Calculated properties

- BiRh2La [R-3m, rhombohedral]: r2SCAN 6s-projected electron count per Bi site in the occupied bands 1.6, occupied Bi 6s band center relative to the Fermi level -11.83 eV, 6p-projected electron count per Bi site in the occupied bands 3.3, occupied Bi 6p band center relative to the Fermi level -3.73 eV
- TiCu3Te4 [P-43m, cubic]: r²SCAN+rVV10 ε2 at 3 eV excluding the intraband (Drude) term 8.9, ε2 at 5 eV excluding the intraband (Drude) term 8.6
- Hg2LiBr5 [P1, triclinic]: r²SCAN+rVV10 mean atoms-in-molecules (AIM) basin volume for Li 4.0 Å3, mean atoms-in-molecules (AIM) basin volume for Hg 25.4 Å3, mean atoms-in-molecules (AIM) basin volume for Br 35.6 Å3
- rhombohedral Al4C3 [R-3m, rhombohedral]: r2SCAN CBM effective mass 0.38 m_e
- Pd12La2P7 [P-3, trigonal]: r2SCAN average Bader charge of La 1.62 e, average Bader charge of Pd -0.10 e, average Bader charge of P -0.29 e
- NiFe3Y2 [R-3m, rhombohedral]: r2SCAN maximum ρλ over the transport axes 17.9 ×10⁻¹⁶ Ω m², spin polarization P of the electric current 25 %
- PaCuKS3 [Cmcm, orthorhombic]: r2SCAN electron effective mass along a 3.1 m_e, electron effective mass me* along the c direction 9.0 m_e, electron effective mass along [010] 14 m_e
- ScTaB4 [Immm]: r2SCAN real part of the dielectric function at 633 nm -0.63, absorptive part ε2 of the complex permittivity for 633 nm light 22